{"compound": "orthorhombic Bi2In5Ca", "space_group": "Pbam, orthorhombic", "method": "r²SCAN+rVV10", "unscreened Drude plasma frequency ħω_p [eV]": 4.20, "minimum unscreened plasma energy over polarizations [eV]": 3.35, "lowest plasmon energy ħω_pl [eV]": 11.44, "plasmonic figure of merit −ε′/ε″ at 633 nm": 0.84, "solar absorptance of an opaque sample [%]": 23, "visible light transmittance of a 10 nm film [%]": 14}
{"compound": "hexagonal NbSnS2", "space_group": "P63/mmc, hexagonal", "method": "r2SCAN meta-GGA", "unscreened Drude plasma frequency ħω_p [eV]": 4.31, "minimum unscreened plasma energy over polarizations [eV]": 2.15, "lowest plasmon energy ħω_pl [eV]": 3.98, "width of the transparency window above the plasmon [eV]": 0.00, "solar absorptance of an opaque sample [%]": 50, "visible light transmittance of a 10 nm film [%]": 44}
{"compound": "hexagonal Y10Ge3Sb3", "space_group": "P-62m, hexagonal", "method": "r2SCAN meta-GGA", "unscreened Drude plasma frequency ħω_p [eV]": 2.17, "minimum unscreened plasma energy over polarizations [eV]": 2.05, "lowest plasmon energy ħω_pl [eV]": 14.62, "solar absorptance of an opaque sample [%]": 55, "visible light transmittance of a 10 nm film [%]": 34, "spectral extent of optical hyperbolicity [eV]": 0.00}
{"compound": "tetragonal Ni9Ti2Sb", "space_group": "P4/mmm, tetragonal", "method": "r2SCAN meta-GGA", "unscreened Drude plasma frequency ħω_p [eV]": 2.01, "minimum unscreened plasma energy over polarizations [eV]": 1.45, "lowest plasmon energy ħω_pl [eV]": 15.19, "plasmonic figure of merit −ε′/ε″ at 633 nm": 0.06, "solar absorptance of an opaque sample [%]": 37, "visible light transmittance of a 10 nm film [%]": 13}
{"compound": "monoclinic NiZr2Si2", "space_group": "C2/m, monoclinic", "method": "r2SCAN meta-GGA", "unscreened Drude plasma frequency ħω_p [eV]": 2.83, "minimum unscreened plasma energy over polarizations [eV]": 2.60, "lowest plasmon energy ħω_pl [eV]": 18.35, "solar absorptance of an opaque sample [%]": 48, "visible light transmittance of a 10 nm film [%]": 26, "spectral extent of optical hyperbolicity [eV]": 0.00}
{"compound": "tetragonal Zn4PtPd15", "space_group": "P4/mmm, tetragonal", "method": "r2SCAN meta-GGA", "unscreened Drude plasma frequency ħω_p [eV]": 4.62, "minimum unscreened plasma energy over polarizations [eV]": 4.13, "plasmonic figure of merit −ε′/ε″ at 633 nm": 0.67, "solar absorptance of an opaque sample [%]": 29, "visible light transmittance of a 10 nm film [%]": 25, "spectral extent of optical hyperbolicity [eV]": 0.00}
{"compound": "tetragonal In2AuRh", "space_group": "P4/mmm, tetragonal", "method": "r2SCAN meta-GGA", "unscreened Drude plasma frequency ħω_p [eV]": 6.53, "minimum unscreened plasma energy over polarizations [eV]": 6.29, "lowest plasmon energy ħω_pl [eV]": 11.98, "plasmonic figure of merit −ε′/ε″ at 633 nm": 0.34, "solar absorptance of an opaque sample [%]": 34, "visible light transmittance of a 10 nm film [%]": 28}
{"compound": "monoclinic PtNi2Se6", "space_group": "C2/m, monoclinic", "method": "r²SCAN+rVV10", "unscreened Drude plasma frequency ħω_p [eV]": 3.54, "minimum unscreened plasma energy over polarizations [eV]": 3.38, "lowest plasmon energy ħω_pl [eV]": 21.37, "plasmonic figure of merit −ε′/ε″ at 633 nm": 0.02, "solar absorptance of an opaque sample [%]": 42, "visible light transmittance of a 10 nm film [%]": 21}
{"compound": "monoclinic Y4SiPTe2", "space_group": "P2/m, monoclinic", "method": "r²SCAN+rVV10", "unscreened Drude plasma frequency ħω_p [eV]": 3.41, "minimum unscreened plasma energy over polarizations [eV]": 2.83, "lowest plasmon energy ħω_pl [eV]": 0.97, "width of the transparency window above the plasmon [eV]": 0.00, "solar absorptance of an opaque sample [%]": 64, "visible light transmittance of a 10 nm film [%]": 45}
{"compound": "NbZnGa", "space_group": "P4/nmm", "method": "r2SCAN meta-GGA", "unscreened Drude plasma frequency ħω_p [eV]": 2.79, "minimum unscreened plasma energy over polarizations [eV]": 2.67, "lowest plasmon energy ħω_pl [eV]": 17.59, "solar absorptance of an opaque sample [%]": 46, "visible light transmittance of a 10 nm film [%]": 22, "spectral extent of optical hyperbolicity [eV]": 0.00}
{"compound": "tetragonal Sn2ZnCuAs4", "space_group": "I-4, tetragonal", "method": "r²SCAN+rVV10", "unscreened Drude plasma frequency ħω_p [eV]": 3.57, "minimum unscreened plasma energy over polarizations [eV]": 3.49, "lowest plasmon energy ħω_pl [eV]": 15.56, "solar absorptance of an opaque sample [%]": 63, "visible light transmittance of a 10 nm film [%]": 44, "spectral extent of optical hyperbolicity [eV]": 0.00}
{"compound": "hexagonal Zn3Au2Zr", "space_group": "P6/mmm, hexagonal", "method": "r2SCAN meta-GGA", "unscreened Drude plasma frequency ħω_p [eV]": 4.47, "minimum unscreened plasma energy over polarizations [eV]": 3.63, "lowest plasmon energy ħω_pl [eV]": 9.16, "plasmonic figure of merit −ε′/ε″ at 633 nm": 0.11, "solar absorptance of an opaque sample [%]": 42, "visible light transmittance of a 10 nm film [%]": 27}
{"compound": "monoclinic Cu5Pt3", "space_group": "C2/m, monoclinic", "method": "r2SCAN meta-GGA", "unscreened Drude plasma frequency ħω_p [eV]": 5.87, "plasmonic figure of merit −ε′/ε″ at 633 nm": 0.49, "solar absorptance of an opaque sample [%]": 32, "visible light transmittance of a 10 nm film [%]": 25, "spectral extent of optical hyperbolicity [eV]": 0.00, "⟨ε_2^inter⟩ (800–2500 nm)": 33}
{"compound": "orthorhombic InAg2Ca2", "space_group": "Immm, orthorhombic", "method": "r2SCAN meta-GGA", "unscreened Drude plasma frequency ħω_p [eV]": 4.32, "minimum unscreened plasma energy over polarizations [eV]": 3.11, "lowest plasmon energy ħω_pl [eV]": 3.30, "width of the transparency window above the plasmon [eV]": 0.00, "plasmonic figure of merit −ε′/ε″ at 633 nm": 1.3, "solar absorptance of an opaque sample [%]": 28}
{"compound": "hexagonal RuYLa", "space_group": "P-62m, hexagonal", "method": "r2SCAN meta-GGA", "unscreened Drude plasma frequency ħω_p [eV]": 2.50, "lowest plasmon energy ħω_pl [eV]": 9.98, "plasmonic figure of merit −ε′/ε″ at 633 nm": 0.09, "solar absorptance of an opaque sample [%]": 40, "visible light transmittance of a 10 nm film [%]": 18, "spectral extent of optical hyperbolicity [eV]": 0.00}
{"compound": "TaPt9Cu2", "space_group": "P4/mmm", "method": "r2SCAN meta-GGA", "unscreened Drude plasma frequency ħω_p [eV]": 4.33, "minimum unscreened plasma energy over polarizations [eV]": 3.79, "plasmonic figure of merit −ε′/ε″ at 633 nm": 0.21, "solar absorptance of an opaque sample [%]": 33, "visible light transmittance of a 10 nm film [%]": 12, "spectral extent of optical hyperbolicity [eV]": 0.00}
{"compound": "hexagonal PtHf2P2", "space_group": "P63/mmc, hexagonal", "method": "r2SCAN meta-GGA", "unscreened Drude plasma frequency ħω_p [eV]": 2.83, "minimum unscreened plasma energy over polarizations [eV]": 2.64, "lowest plasmon energy ħω_pl [eV]": 19.70, "solar absorptance of an opaque sample [%]": 47, "visible light transmittance of a 10 nm film [%]": 23, "spectral extent of optical hyperbolicity [eV]": 0.00}
{"compound": "tetragonal Ga2Ag2Ca", "space_group": "I4/mmm, tetragonal", "method": "r2SCAN meta-GGA", "unscreened Drude plasma frequency ħω_p [eV]": 6.49, "minimum unscreened plasma energy over polarizations [eV]": 6.10, "lowest plasmon energy ħω_pl [eV]": 11.35, "plasmonic figure of merit −ε′/ε″ at 633 nm": 0.88, "solar absorptance of an opaque sample [%]": 28, "visible light transmittance of a 10 nm film [%]": 38}
{"compound": "NiPt2O6", "space_group": "P-31m", "method": "r²SCAN+U", "unscreened Drude plasma frequency ħω_p [eV]": 1.32, "minimum unscreened plasma energy over polarizations [eV]": 1.11, "lowest plasmon energy ħω_pl [eV]": 1.41, "width of the transparency window above the plasmon [eV]": 0.00, "solar absorptance of an opaque sample [%]": 72, "visible light transmittance of a 10 nm film [%]": 73}
{"compound": "orthorhombic SnIrLa2", "space_group": "Cmcm, orthorhombic", "method": "r2SCAN meta-GGA", "unscreened Drude plasma frequency ħω_p [eV]": 3.43, "minimum unscreened plasma energy over polarizations [eV]": 1.97, "lowest plasmon energy ħω_pl [eV]": 12.43, "solar absorptance of an opaque sample [%]": 48, "visible light transmittance of a 10 nm film [%]": 34, "spectral extent of optical hyperbolicity [eV]": 0.10}
{"compound": "rhombohedral Sc8AsP3Se4", "space_group": "R-3m, rhombohedral", "method": "r2SCAN meta-GGA", "unscreened Drude plasma frequency ħω_p [eV]": 4.16, "minimum unscreened plasma energy over polarizations [eV]": 3.34, "lowest plasmon energy ħω_pl [eV]": 1.48, "width of the transparency window above the plasmon [eV]": 0.00, "solar absorptance of an opaque sample [%]": 59, "visible light transmittance of a 10 nm film [%]": 54}
{"compound": "orthorhombic Co3As", "space_group": "Cmcm, orthorhombic", "method": "r2SCAN meta-GGA", "unscreened Drude plasma frequency ħω_p [eV]": 4.68, "minimum unscreened plasma energy over polarizations [eV]": 3.49, "lowest plasmon energy ħω_pl [eV]": 18.54, "plasmonic figure of merit −ε′/ε″ at 633 nm": 0.32, "solar absorptance of an opaque sample [%]": 36, "visible light transmittance of a 10 nm film [%]": 21}
{"compound": "tetragonal ZnMg2BaGe", "space_group": "I4mm, tetragonal", "method": "r2SCAN meta-GGA", "unscreened Drude plasma frequency ħω_p [eV]": 3.78, "minimum unscreened plasma energy over polarizations [eV]": 3.42, "lowest plasmon energy ħω_pl [eV]": 11.05, "plasmonic figure of merit −ε′/ε″ at 633 nm": 0.16, "solar absorptance of an opaque sample [%]": 47, "visible light transmittance of a 10 nm film [%]": 27}
{"compound": "tetragonal Ga2ZnMo", "space_group": "I4/mmm, tetragonal", "method": "r2SCAN meta-GGA", "unscreened Drude plasma frequency ħω_p [eV]": 2.15, "minimum unscreened plasma energy over polarizations [eV]": 2.03, "lowest plasmon energy ħω_pl [eV]": 16.56, "threshold photon energy ħω_ib for interband absorption [eV]": 0.40, "solar absorptance of an opaque sample [%]": 54, "visible light transmittance of a 10 nm film [%]": 19}
{"compound": "tetragonal Al4Pt3Sr2Ge", "space_group": "P-4m2, tetragonal", "method": "r2SCAN meta-GGA", "unscreened Drude plasma frequency ħω_p [eV]": 4.73, "minimum unscreened plasma energy over polarizations [eV]": 2.13, "lowest plasmon energy ħω_pl [eV]": 14.05, "plasmonic figure of merit −ε′/ε″ at 633 nm": 0.54, "solar absorptance of an opaque sample [%]": 33, "visible light transmittance of a 10 nm film [%]": 27}
{"compound": "ZrZnGa", "space_group": "Pnma", "method": "r2SCAN meta-GGA", "unscreened Drude plasma frequency ħω_p [eV]": 3.52, "minimum unscreened plasma energy over polarizations [eV]": 2.65, "lowest plasmon energy ħω_pl [eV]": 15.81, "solar absorptance of an opaque sample [%]": 49, "visible light transmittance of a 10 nm film [%]": 25, "spectral extent of optical hyperbolicity [eV]": 0.00}
{"compound": "Y2In", "space_group": "P63/mmc", "method": "r2SCAN meta-GGA", "unscreened Drude plasma frequency ħω_p [eV]": 2.65, "minimum unscreened plasma energy over polarizations [eV]": 2.34, "lowest plasmon energy ħω_pl [eV]": 12.77, "solar absorptance of an opaque sample [%]": 50, "visible light transmittance of a 10 nm film [%]": 33, "spectral extent of optical hyperbolicity [eV]": 0.00}
{"compound": "Fe5B6", "space_group": "Cmmm", "method": "r2SCAN meta-GGA", "unscreened Drude plasma frequency ħω_p [eV]": 4.14, "minimum unscreened plasma energy over polarizations [eV]": 2.30, "solar absorptance of an opaque sample [%]": 45, "visible light transmittance of a 10 nm film [%]": 27, "spectral extent of optical hyperbolicity [eV]": 0.00, "⟨ε_2^inter⟩ (800–2500 nm)": 31}
{"compound": "tetragonal PdRh3Fe2", "space_group": "P4/mmm, tetragonal", "method": "r2SCAN meta-GGA", "unscreened Drude plasma frequency ħω_p [eV]": 5.28, "minimum unscreened plasma energy over polarizations [eV]": 4.12, "lowest plasmon energy ħω_pl [eV]": 8.57, "plasmonic figure of merit −ε′/ε″ at 633 nm": 0.17, "solar absorptance of an opaque sample [%]": 35, "visible light transmittance of a 10 nm film [%]": 16}
{"compound": "tetragonal In2Pd5Hf", "space_group": "I4/mmm, tetragonal", "method": "r2SCAN meta-GGA", "unscreened Drude plasma frequency ħω_p [eV]": 3.94, "minimum unscreened plasma energy over polarizations [eV]": 3.52, "lowest plasmon energy ħω_pl [eV]": 10.73, "solar absorptance of an opaque sample [%]": 45, "visible light transmittance of a 10 nm film [%]": 14, "spectral extent of optical hyperbolicity [eV]": 0.00}
{"compound": "monoclinic Y6Si2Te3Se", "space_group": "C2/m, monoclinic", "method": "r²SCAN+rVV10", "unscreened Drude plasma frequency ħω_p [eV]": 3.46, "minimum unscreened plasma energy over polarizations [eV]": 2.88, "lowest plasmon energy ħω_pl [eV]": 1.06, "width of the transparency window above the plasmon [eV]": 0.00, "solar absorptance of an opaque sample [%]": 63, "visible light transmittance of a 10 nm film [%]": 46}
{"compound": "orthorhombic InY2Se", "space_group": "Cmcm, orthorhombic", "method": "r²SCAN+rVV10", "unscreened Drude plasma frequency ħω_p [eV]": 3.10, "minimum unscreened plasma energy over polarizations [eV]": 2.58, "lowest plasmon energy ħω_pl [eV]": 14.30, "solar absorptance of an opaque sample [%]": 51, "visible light transmittance of a 10 nm film [%]": 43, "spectral extent of optical hyperbolicity [eV]": 0.00}